DFT results

Task: estimate the r2SCAN+rVV10 result for Br3K2Rb (space group Immm, No. 71).
Answer: mean Bader charge (Rb) 0.83 e, mean Bader charge (K) 0.84 e and mean Bader charge (Br) -0.84 e

Q: What does r2SCAN+rVV10 give for AsLa4SbTe2 (space group P2/m, No. 10)?
A: The mean Bader charge (La) is 1.57 e, the mean Bader charge (Sb) is -1.70 e, the mean Bader charge (As) is -1.82 e and the mean Bader charge (Te) is -1.38 e.

Q: What does r2SCAN+U give for Ba3Fe10SnO20 (space group C2/m)?
A: The mean Bader charge (Ba) is 1.66 e, the mean Bader charge (Fe) is 1.83 e, the mean Bader charge (Sn) is 2.55 e and the mean Bader charge (O) is -1.29 e.

Task: estimate the r2SCAN result for Sc2Mg2Pd3 (space group R-3m).
Answer: mean Bader charge (Sc) 1.58 e, mean Bader charge (Mg) 1.46 e and mean Bader charge (Pd) -2.02 e

Q: What does r2SCAN give for AgGaPdZn (space group F-43m, No. 216)?
A: The mean Bader charge (Pd) is -0.62 e, the mean Bader charge (Ag) is -0.22 e, the mean Bader charge (Zn) is 0.44 e and the mean Bader charge (Ga) is 0.41 e.

Task: estimate the r2SCAN result for La6MgZn3 (space group P21/m).
Answer: mean Bader charge (La) 0.73 e, mean Bader charge (Mg) -0.55 e and mean Bader charge (Zn) -1.29 e

Task: estimate the r2SCAN+U+rVV10 result for AgCuCl4 (space group C2/c).
Answer: mean Bader charge (Ag) 0.82 e, mean Bader charge (Cu) 1.01 e and mean Bader charge (Cl) -0.46 e

Task: estimate the r2SCAN+rVV10 result for C16H20INO2 (space group P-1).
Answer: mean Bader charge (C) 0.12 e, mean Bader charge (H) 0.12 e, mean Bader charge (O) -1.18 e, mean Bader charge (N) -1.32 e and mean Bader charge (I) -0.71 e